Mo₂SSe₃ (space group P-6m2, #187) by PBE (remark: doubtful: it includes the strain energy of another functional's geometry) -> formation energy -0.70 eV/atom
Mn₆PbGe (space group P4/mmm, #123) by revPBE (remark: not the ground state; doubtful: it includes the strain energy of another functional's geometry) -> formation energy 0.23 eV/atom
CuV2N2O10 (space group P21/c) by PBE+U -> formation energy -1.34 eV/atom
15R-ZnS by PBE -> formation energy -0.82 eV/atom; vs observed: ZnS (sphalerite, F-43m): formation enthalpy -205.98 kJ/mol (298.15 K)
LaAlGe (space group I4₁md, #109) by LDA (remark: doubtful: it includes the strain energy of another functional's geometry) -> formation energy -0.73 eV/atom
Ta3W3N4 (space group P4mm) by MACE-MPA-0 (machine-learned potential) -> formation energy -0.66 eV/atom
HfSiO₄ (space group P-42₁m, #113) by r2SCAN -> formation energy -3.24 eV/atom; vs observed: HfSiO4 (hafnon (zircon structure), I41/amd): formation enthalpy -2050.6 kJ/mol (298 K, drop solution calorimetry)
orthorhombic GeSe by LDA (remark: doubtful: it includes the strain energy of another functional's geometry) -> formation energy -0.20 eV/atom; vs observed: formation enthalpy -50.3 kJ/mol, or -0.261 eV/atom (298.15 K, fluorine combustion calorimetry)
InBP2 (space group P-3m1) by LDA (remark: doubtful: it includes the strain energy of another functional's geometry) -> formation energy 0.00 eV/atom
InAl₃O₆ (space group C2/m, #12) by LDA -> formation energy -2.96 eV/atom
rock-salt ZrN (space group Fm-3m) by BLYP -> formation energy -1.70 eV/atom; vs observed: formation enthalpy -87 kcal/mol (298 K)
Hf₂ZrTaSi₄ (space group Pmm2, #25) by RPBE (remark: doubtful: it includes the strain energy of another functional's geometry) -> formation energy -0.38 eV/atom
CoFeNi2 (space group Pmmm) by PBEsol (remark: not the ground state) -> formation energy 0.09 eV/atom
W₂CoNi (space group P4/mmm, #123) by PBEsol (remark: not the ground state) -> formation energy 0.22 eV/atom
LiZn₃SbO₆ (space group R-3c, #167) by PBE -> formation energy -1.29 eV/atom
InGa₃Se₄ (space group P3m1, #156) by optB88-vdW (remark: doubtful: it includes the strain energy of another functional's geometry) -> formation energy -0.55 eV/atom